Task: estimate the r2SCAN+rVV10 shifted to the HSE06 gap result for orthorhombic CoC4N2H4Cl2 [No. 65].
Answer: refractive index along the a axis at 589 nm 2.07, refractive index at 589 nm for light polarized along b 2.01 and nc(589 nm) 1.79

Q: What does r2SCAN+U shifted to the HSE06 gap give for La2MgWO6 [P-1]?
A: The RI at 589 nm (vibration direction 46° from b) is 2.25, the n(589 nm) at 20° from the a axis is 2.31 and the refractive index n for 589 nm light polarised at 55° to the c axis is 2.34.

Q: What does r2SCAN shifted to the HSE06 gap give for Ba3Lu2O5Se [P4/mmm]?
A: The n(E ⊥ c) at 589 nm is 2.13 and the nc(589 nm) is 2.18.

Q: What does r2SCAN shifted to the HSE06 gap give for orthorhombic strontium hexafluorozirconate (SrZrF6) [No. 67]?
A: The refractive index along the a axis at 589 nm is 1.53, the refractive index at 589 nm for light polarized along b is 1.55 and the nc(589 nm) is 1.54.